Computed values

crystal	symmetry	case	method	mean distance to the nearest neighbour [Å]	height between the outermost atoms [Å]	lattice constant a [Å]	lattice constant b [Å]
Mn4Se3Te	Amm2	freestanding sheet, number of layers: 1	PBE+D3(BJ)	2.392	3.373	3.591	7.155